First-principles data

r2SCAN meta-GGA predicts that the point defect Bi_Ti in ordered PbZr0.5Ti0.5O3 (R3m, rhombohedral) (remark: this charge state isn't settled) has a Bader charge on Bi for defect charge state q = +1 of 2.73 e and a Bader charge on Bi for defect charge state q = -1 of 1.99 e.